First-principles data

Within r2SCAN, hexagonal HfRe2 [P63/mmc] is found to have a net spin moment of 0.0 μ_B/atom.

monoclinic ordered W0.875Mo0.125Si2O6 [C2] was studied in r2SCAN+U (remark: the magnetic order is undecided), where its net spin moment equals 0.2 μ_B/atom.

tetragonal Pd8Bi [I4/mmm] was studied in r2SCAN, where its net spin moment equals 0.0 μ_B/atom.

Within r2SCAN, triclinic AgHf8Zr7O32 [P1] (remark: the magnetic order is undecided) is found to have a net spin moment of 0.0 μ_B/atom.

PrNi3Ge2 [P6/mmm] was studied in r2SCAN (remark: 4f moments left out), where its net spin moment equals 0.2 μ_B/atom.

orthorhombic LaAsS [Pnma] was studied in r2SCAN+rVV10, where its net spin moment equals 0.0 μ_B/atom.

monoclinic Sc3Te2Se2 [C2/m] was studied in r2SCAN+rVV10, where its net spin moment equals 0.0 μ_B/atom.

tetragonal W4Mo3 [I4/mmm] was studied in r2SCAN, where its net spin moment equals 0.0 μ_B/atom.

Within r2SCAN+U+rVV10, triclinic MgCr2F12 [P-1] (remark: the magnetic order is undecided) is found to have a net spin moment of 0.1 μ_B/atom.

Within r2SCAN, rhombohedral Ba3(AsO4)2 [R-3m] is found to have a net spin moment of 0.0 μ_B/atom.

AcMg3Zn2 [P6/mmm] was studied in r2SCAN, where its net spin moment equals 0.0 μ_B/atom.

triclinic Sn(SCN)2 [P-1] was studied in r2SCAN+rVV10, where its net spin moment equals 0.0 μ_B/atom.

Within r2SCAN, tetragonal NbNi47Ge16 [I4/mmm] is found to have a net spin moment of 0.0 μ_B/atom.

Within r2SCAN, tetragonal Ti3V2N3 [I4/mmm] is found to have a net spin moment of 0.0 μ_B/atom.

SrHgCd2 [Cmcm] was studied in r2SCAN, where its net spin moment equals 0.0 μ_B/atom.

Within r2SCAN, trigonal Li5Cu2Si2 [P-3m1] is found to have a net spin moment of 0.0 μ_B/atom.

Within r2SCAN, Ti2B3 [Cmcm] is found to have a net spin moment of 0.0 μ_B/atom.

triclinic La17LuSc6O36 [P1] was studied in HSE06, where its net spin moment equals 0.0 μ_B/atom.

Within r2SCAN, cubic LuAg2Cd [Fm-3m] is found to have a net spin moment of 0.0 μ_B/atom.

Ruddlesden-Popper Sr2TiO4 was studied in r2SCAN+rVV10, where its net spin moment equals 0.0 μ_B/atom.

triclinic Sr16Ge7WO32 [P1] was studied in r2SCANh, where its net spin moment equals 0.0 μ_B/atom.

monoclinic FeGa15Si8Te8 [C2] was studied in r2SCAN+rVV10, where its net spin moment equals 0.0 μ_B/atom.

tetragonal ordered In0.5Al0.5Sb [P-4m2] was studied in r2SCAN, where its net spin moment equals 0.0 μ_B/atom.

Within r2SCAN+rVV10, Ag2AuBr6 [P21/c] is found to have a net spin moment of 0.0 μ_B/atom.